Calculated properties

gas-phase reaction AlMe2(NEt2) → AlMe2 + NEt2
functional: a collision-limit estimate on ωB97M-V//PBE0-D3(BJ)
remark: not checked against measurements
log10 k_∞ (s⁻¹), upper bound, 200 °C: -24.4
log10 k_∞ (s⁻¹), upper bound, 300 °C: -16.7
log10 k_∞ (s⁻¹), upper bound, 400 °C: -11.3